{"formula": "SeSn2Te", "sg": "R-3m", "case": "neutral tellurium vacancy (VTe), 28 atoms per supercell", "xc": "PW91", "remark": "doubtful", "net spin moment of the cell [μB]": 0.015}
{"formula": "Li2NbO6Ta", "sg": "R3", "case": "neutral tantalum vacancy (VTa), 40 atoms per supercell", "xc": "RPBE", "net spin moment of the cell [μB]": 4.998, "largest spin moment on one atom [μB]": 0.608}
{"formula": "copper chromium disulfide (CuCrS2)", "sg": "R3m", "case": "neutral chromium vacancy (VCr), (0001)-oriented, in-plane biaxial strain of +3%, supercell size 28 atoms", "xc": "DFT (PBEsol)", "remark": "doubtful: the moment doesn't fit the electron count, so bands are partly filled on this k-mesh", "net spin moment of the cell [μB]": 15.15, "largest spin moment on one atom [μB]": 2.680}
{"formula": "Cd3Hg3SSe2Te3", "sg": "Cm", "case": "neutral tellurium antisite on the mercury site (TeHg) (site 2 of 2), 36 atoms per supercell", "xc": "PBE+D4", "remark": "doubtful", "net spin moment of the cell [μB]": 0.000}
{"formula": "InGa3Se3S", "sg": "P3m1", "case": "Sn substituting for Ga (next to 1 Ga and 3 S), 1 in 12", "xc": "PBE+D3(BJ)", "remark": "doubtful", "net spin moment of the cell [μB]": 0.106, "largest spin moment on one atom [μB]": 0.015}
{"formula": "sodium hydride (NaH)", "sg": "I4/mmm", "case": "barium substitutional on sodium (BaNa), +1% biaxial strain in the (001) plane, 1/16 doping", "xc": "DFT (PBE)", "remark": "doubtful", "net spin moment of the cell [μB]": 1}
{"formula": "Sc2InN3", "sg": "P-3m1", "case": "Hg substituting for In, under +3% of biaxial strain in the (0001) plane ({111} on the underlying cubic axes), 1 in 4", "xc": "HSE06 hybrid DFT", "remark": "doubtful", "net spin moment of the cell [μB]": 0.500, "largest spin moment on one atom [μB]": 0.057}
{"formula": "Cs2BiSbO4", "sg": "C2", "case": "N substituting for O (next to 1 Sb), 6.25% N", "xc": "rSCAN", "net spin moment of the cell [μB]": 1, "largest spin moment on one atom [μB]": 0.354}
{"formula": "zinc germanium dinitride (ZnGeN2)", "sg": "P3m1", "case": "neutral zinc antisite on the germanium site (ZnGe), 36 atoms per supercell", "xc": "DFT (PBEsol)", "remark": "doubtful", "net spin moment of the cell [μB]": 0.122, "largest spin moment on one atom [μB]": 0.025}
{"formula": "elemental sulfur (S)", "sg": "P3121", "case": "substitutional bismuth dopant (BiS), 1-in-27 replacement", "xc": "DFT (PBE)", "net spin moment of the cell [μB]": 1, "largest spin moment on one atom [μB]": 0.382}
{"formula": "MgO4Zn3", "sg": "Pm-3m", "case": "phosphorus substitutional on oxygen (PO) (next to 2 Mg and 4 Zn), 1-in-16 replacement", "xc": "PBE+U", "remark": "doubtful: the moment doesn't fit the electron count, so bands are partly filled on this k-mesh", "net spin moment of the cell [μB]": 0.826, "largest spin moment on one atom [μB]": 0.185}
{"formula": "YSc4N5", "sg": "R-3m", "case": "Si substituting for N (site 1 of 3), 1 in 15", "xc": "DFT (PBEsol)", "remark": "doubtful", "net spin moment of the cell [μB]": 0.150, "largest spin moment on one atom [μB]": 0.027}
{"formula": "CsI", "sg": "Fm-3m", "case": "Se substituting for I, 1 in 16", "xc": "DFT (PBE)", "net spin moment of the cell [μB]": 1, "largest spin moment on one atom [μB]": 0.902}
{"formula": "α-magnesium dihydride", "case": "copper substitutional on magnesium (CuMg), 1-in-16 replacement", "xc": "r2SCAN meta-GGA", "net spin moment of the cell [μB]": 0.999, "largest spin moment on one atom [μB]": 0.420}
{"formula": "AlPS2Se2", "sg": "P-4", "case": "neutral phosphorus self-interstitial (P_i), 24 atoms per supercell", "xc": "PBE+D3", "remark": "doubtful", "net spin moment of the cell [μB]": 0.000, "largest spin moment on one atom [μB]": 0.000}
{"formula": "WO3", "sg": "P-421m", "case": "N substituting for O (next to 1 W), 8.33% N", "xc": "TPSS", "net spin moment of the cell [μB]": 1, "largest spin moment on one atom [μB]": 0.498}
{"formula": "Bi3SbSe2Te4", "sg": "Cm", "case": "Si substituting for Bi (site 3 of 3), 1 in 9", "xc": "PBE+D3(BJ)", "remark": "doubtful: the moment doesn't fit the electron count, so bands are partly filled on this k-mesh", "net spin moment of the cell [μB]": 0.556, "largest spin moment on one atom [μB]": 0.065}
{"formula": "PtS2Se2Sn", "sg": "P3m1", "case": "antimony substitutional on tin (SbSn), 1-in-4 replacement", "xc": "DFT (PBE)", "remark": "doubtful: the moment doesn't fit the electron count, so bands are partly filled on this k-mesh", "net spin moment of the cell [μB]": 0.555, "largest spin moment on one atom [μB]": 0.069}
{"formula": "tellurium(I) iodide (TeI)", "case": "selenium substitutional on iodine (SeI) (2-fold site) in a sheet, 1-in-16 replacement", "xc": "HSE03", "remark": "doubtful", "net spin moment of the cell [μB]": 1}
{"formula": "AlN3ScY", "sg": "P3m1", "case": "neutral scandium vacancy (VSc), 24 atoms per supercell", "xc": "r2SCAN meta-GGA", "remark": "doubtful", "net spin moment of the cell [μB]": 2.958, "largest spin moment on one atom [μB]": 0.294}
{"formula": "rock-salt lead monotelluride", "sg": "Fm-3m", "case": "indium substitutional on lead (InPb), 1-in-16 replacement", "xc": "DFT-LDA", "remark": "doubtful", "net spin moment of the cell [μB]": 0.007, "largest spin moment on one atom [μB]": 0.001}
{"formula": "Al2GaN3", "sg": "I4/mmm", "case": "carbon substitutional on nitrogen (CN) (next to 2 Al and 4 Ga), 1-in-15 replacement", "xc": "RPBE", "remark": "doubtful: the moment doesn't fit the electron count, so bands are partly filled on this k-mesh", "net spin moment of the cell [μB]": 0.820, "largest spin moment on one atom [μB]": 0.146}
{"formula": "lithium hexafluoroarsenate(V) (LiAsF6)", "sg": "R-3", "case": "ruthenium substitutional on arsenic (RuAs), 1-in-4 replacement", "xc": "DFT (PBE)", "net spin moment of the cell [μB]": 3}
{"formula": "aluminum trichloride (AlCl3)", "case": "cadmium substitutional on aluminum (CdAl) in a sheet, 1-in-8 replacement", "xc": "DFT (PBE)", "net spin moment of the cell [μB]": 1, "largest spin moment on one atom [μB]": 0.049}